DFT results

DFT (r2SCAN) run on ScTi4N4 (C2/m) finished: E_f = -1.8 eV atom⁻¹
DFT (r2SCAN) run on Al₂MgSiN₄ (Pc) finished: cell volume per atom = 10 Å3/atom
DFT (r2SCAN) run on Be₂PN₃ (Cmc2₁) finished: net magnetic moment μ = 0.0 μB per atom
r2SCAN+rVV10 run on Pt₁₄Te₁₃ (R3) finished: net magnetic moment μ = 0.0 μB per atom
DFT (r2SCAN) run on B₃₇N₃₅ (Pm) finished: E_f = -1.3 eV atom⁻¹
hybrid DFT (HSE06) run on AlTiGeO₈As (P3₁) finished: computed direct gap E_g^dir = 5.74 eV, computed band gap with SOC = 5.71 eV, theoretical density = 3.21 g/cm^3, decomposition energy ΔE_d (compound minus competing phases) = 55 meV per atom
DFT (r2SCAN) run on GaInPt₂Pd₂Na₄ (P2/m) finished: E_f = -0.4 eV atom⁻¹
G0W0@r2SCAN run on WAcO₄Cl (P2₁/c), start: r²SCAN finished: smallest direct energy gap from single-shot GW with r²SCAN orbitals and eigenvalues = 6.32 eV, ΔE_g (direct minus fundamental, G0W0 from r²SCAN) = 0.03 eV
DFT (r2SCAN) run on Co₂Mn₃Te (Cmcm) finished: E_f = -0.2 eV atom⁻¹
r2SCAN+rVV10 run on LaLi₆Sb₂As (R3m) finished: shear modulus μ = 34 GPa, E = 81 GPa
r2SCAN+rVV10 run on B14As3P11 (C2) finished: shear modulus μ = 166 GPa, E = 373 GPa
DFT (r2SCAN) run on Ti₄Cd₂N₃ (P3̄m1) finished: area-averaged γ of the equilibrium crystal shape (ECS) = 1.07 J/m^2, fraction of the Wulff shape covered by the predominant {hkl} family = 43 %, Wulff shape flatness = 1.86, elongation of the crystal's equilibrium form = 1, particle sphericity from the Wulff construction = 0.81, energy of formation for a particle 5 nanometres in size = -1.233 eV atom⁻¹
DFT (r2SCAN) run on Li10Sr5Ge4SiO20 (P1) finished: theoretical density = 4.05 g/cm^3, decomposition energy ΔE_d (compound minus competing phases) = 6 meV per atom, cohesive energy E_c = 5.07 eV atom⁻¹
DFT (r2SCAN) run on Ta₂Ti₄C₅ (C2/m) finished: theoretical density = 8.09 g/cm^3, decomposition energy ΔE_d (compound minus competing phases) = -25 meV per atom, cohesive energy E_c = 7.57 eV atom⁻¹, density of states at the Fermi energy = 0.32 per eV per atom
r2SCAN+rVV10 run on Al₂Ba₇Se₉ (P312) finished: cell volume per atom = 36 Å3/atom
HSE06 with spin-orbit coupling where it matters, at 300 K run on spinel MgGa2O4 (Fd-3m) finished: HSE06 electron DOS mass = 0.31 mₑ
r2SCAN+rVV10 run on Ga₂La₅Si₂O₄Cl₂ (P4̄m2) finished: net magnetic moment μ = 0.0 μB per atom
r2SCAN+rVV10 run on Y₃₀CsN₃₀ (Fmmm) finished: cell volume per atom = 17 Å3/atom
DFT (r2SCAN) run on Al₂C₃N₆(1 3 1̄) slab (C2/m) finished: γ_surf = 0.4 J/m^2
DFT (PBEsol) run on Cs2Ba4Sc20Hf2Ge6N17 (I4/mmm) finished: cell volume per atom = 17 Å3/atom
r2SCAN+U run on WScO₄ (Cmmm) finished: computed bandgap energy = 1.8 eV
hybrid DFT (HSE06) run on Li₂SiSe₃ (Cmc2₁) finished: computed bandgap energy = 3.2 eV
r2SCAN+rVV10 run on AlCuS₂ (Pmc2₁), beryllium replacing aluminum (BeAl) finished: room-temperature linewidth of the acceptor emission band = 0.19 eV
DFT (r2SCAN) run on Ta₂Ni₄O₉(101̄1) slab (P3̄c1) finished: γ_surf = 1.2 J/m^2
hybrid DFT (HSE06) run on GaBiTeO₆ (P312) finished: net magnetic moment μ = 0.0 μB per atom
DFT (r2SCAN) run on NbInO₃(022̄1) slab (R3m) finished: γ_surf = 0.3 J/m^2
DFT (r2SCAN) run on Rh₅TcY₂B₂ (I4/mmm) finished: cell volume per atom = 15 Å3/atom
DFT (r2SCAN) run on Hf4Ir2Pd2Sn2SbAs (R3m) finished: net magnetic moment μ = 0.0 μB per atom
DFT (r2SCAN) run on epsilon carbide (Fe₃C), (101̄1) facet (remark: on (10−11), next to Fe) finished: dissociative chemisorption energy of N₂ with fragments on neighbouring sites at the r²SCAN level = 0.63 eV
DFT (r2SCAN) run on K4Na2LiAl3Ge2O12 (P1) finished: E_f = -2.4 eV atom⁻¹
DFT (r2SCAN) run on WHf₃C₄ (P6₃/mmc), substrate: GaN(0001) finished: epitaxial strain on GaN(0001) (best simple match) = 0.7 %, misfit strain for the best symmetry-preserving match to GaN(0001) = 0.7 %, lattice mismatch strain with GaN(0001) for the best simple match that retains symmetry = 0.7 %, smallest commensurate supercell area on GaN(0001) with strain ≤ 2% = 9 Å²
hybrid DFT (HSE06) run on MgCs₄Se₃ (P1̄) finished: computed direct gap E_g^dir = 3.13 eV, computed band gap with SOC = 3.00 eV